Calculated properties

formula & symmetry & case & theory & result \\
\hline
V$_3$Sc$_5$Ca & P2$_1$/c & - & r2SCAN & density 3.45 g/cm^3; E$_{compound}$ − E$_{competing}$ phases 79 meV per atom; E$_{coh}$ 3.95 eV per atom; total DOS at the Fermi energy 0.92 per eV per atom \\
In$_3$N & P3m1 & - & r2SCAN & density 6.96 g/cm^3; E$_{coh}$ 2.96 eV per atom; total DOS at the Fermi energy 0.20 per eV per atom \\
ScGa3N4 & P3m1 & - & r2SCAN & density 5.65 g/cm^3; E$_{compound}$ − E$_{competing}$ phases 34 meV per atom; E$_{coh}$ 4.96 eV per atom; total DOS at the Fermi energy 0.06 per eV per atom \\
LiO2 & R-3m & - & r2SCAN+rVV10 & density 2.43 g/cm^3; E$_{compound}$ − E$_{competing}$ phases 32 meV per atom; E$_{coh}$ 3.45 eV per atom; total DOS at the Fermi energy 0.26 per eV per atom \\
OsPdS$_3$ & P6$_3$/mmc & - & r2SCAN+rVV10 & density 7.33 g/cm^3; E$_{compound}$ − E$_{competing}$ phases 419 meV per atom; E$_{coh}$ 4.54 eV per atom; total DOS at the Fermi energy 0.63 per eV per atom \\
Mo$_2$WN$_3$ & P3m1 & - & r2SCAN & density 11.49 g/cm^3; E$_{compound}$ − E$_{competing}$ phases 62 meV per atom; E$_{coh}$ 6.07 eV per atom; total DOS at the Fermi energy 0.34 per eV per atom \\
VGa$_2$CoTe$_6$ & P6$_3$/mmc & - & r2SCAN+rVV10 & density 6.26 g/cm^3; E$_{compound}$ − E$_{competing}$ phases 100 meV per atom; E$_{coh}$ 3.39 eV per atom; total DOS at the Fermi energy 0.29 per eV per atom \\
IrSe$_2$ & P-1 & non-spin-polarized & r2SCAN+rVV10 & density 9.21 g/cm^3; E$_{coh}$ 4.68 eV per atom \\